DFT results

| compound | space group | method | lattice thermal conductivity along a at 300 K by the Boltzmann equation in HSE06 [W/(m K)] | lattice thermal conductivity along b at 300 K by the Boltzmann equation in HSE06 [W/(m K)] | lattice thermal conductivity along c at 300 K by the Boltzmann equation in HSE06 [W/(m K)] | free path beyond which half of the heat is carried at 300 K by the Boltzmann equation in HSE06 [nm] | mean lattice thermal conductivity with one isotope of each element at 300 K by the Boltzmann equation in HSE06 [W/(m K)] | share of the heat-carrying phonons' scattering that is by four-phonon collisions at 300 K by the Boltzmann equation in HSE06 [%] |
|---|---|---|---|---|---|---|---|---|
| Ca6TiO8 | Fm-3m | HSE06 | 7.55 | 7.55 | 7.55 | 50.8 | 7.62 | 4.2 |